Calculated properties

RuIrGa2 [P4/mmm], 193Ir Mössbauer spectrum by DFT (r2SCAN) → quadrupolar splitting for Ir -1.01 mm/s, electric field gradient Vzz at Ir -6.57 ×10²¹ V/m², EFG asymmetry parameter η at the Ir site 0.00
Mg2NiAu [P4/mmm, tetragonal], 197Au Mössbauer effect by DFT (r2SCAN) → quadrupolar splitting for Au 1.62 mm/s, electric field gradient Vzz at Au 15.2 ×10²¹ V/m², EFG asymmetry parameter η at the Au site 0.00
Ta4AuGaC2 [P-6m2], 197Au Mössbauer spectrum by DFT (r2SCAN) → quadrupolar splitting for Au -4.13 mm/s, electric field gradient Vzz at Au -39.0 ×10²¹ V/m², EFG asymmetry parameter η at the Au site 0.00
CaPd5Au2 [I4/mmm, tetragonal], 197Au Mössbauer effect by DFT (r2SCAN) → quadrupolar splitting for Au 2.40 mm/s, electric field gradient Vzz at Au 22.6 ×10²¹ V/m², EFG asymmetry parameter η at the Au site 0.13